ordered In0.125Al0.875P in #160
functional: PET-MAD-S 1.6 (machine-learned potential)
average volume per atom: 21.1 Å³ per atom

AlBN2 in #156, biaxially strained by -1.2% in the (0001) plane
functional: GW (G₀W₀@PBE)
calculated bandgap: 5.42 eV

HCoO2 in #2, constrained to the HFeO2 lattice
functional: DFT-LDA
calculated bandgap: 0.00 eV

ordered AlAs0.5Sb0.5 in #160, +2% biaxial strain in (11-20), no Poisson relaxation
functional: GGA-PBE
lowest zone-center optical phonon frequency (negative if imaginary): 63.09 cm-1

Ni3Au in Pm-3m
functional: r²SCAN
magnetic moment per atom: 0.49 μB/atom
observed: Ni0.75Au0.25 (alloy, Fm-3m): saturation moment per atom 0.32 μB (quenched solid solution, from saturation magnetisation extrapolated to 0 K)

ScGaAl2O6 in #146, uniaxial [0001] strain of +1%
functional: GGA-PBEsol
mean transverse strain ε_trans: -0.197 %

ordered Ge0.5Si0.5O2 in #65, uniaxial [100] strain of -1.2%
functional: GW (G₀W₀@PBE)
calculated direct gap Eg,dir: 5.134 eV

Cu2TlSe2 in #139, biaxially strained by +1.2% in the (100) plane
functional: GGA-PBEsol
density of electronic states g(E) within roughly 0.2 eV on either side of the Fermi level: 0.444 states/eV per atom
E_strain: 1.144 meV/atom
avg. in-plane stress (+ = tension): 0.898 GPa

YSc2InN4 in R3m, -2.4% biaxial strain in the (0001) plane
functional: DFT-LDA
average electron effective mass: 0.37 m_e

YbTiWO6 in #99, constrained to the YbSnWO6 lattice
functional: r²SCAN
calculated bandgap: 0.00 eV

Ga4Al4N7As in Pm, at 1.5 GPa
functional: PET-OMat-S (machine-learned potential)
average volume per atom: 12.3 Å³ per atom

Ta2NbCN2 in #6
functional: MACE-MPA-0 (machine-learned potential)
GH: 83.14 GPa
Hill-averaged Young's modulus: 226.3 GPa